DFT results

Crystal & Space group & Theory & V/N [Å³ per atom] \\
\hline
tetragonal Cu₂NbZn₃ & P4/mmm & DFT-PBEsol & 13.4 \\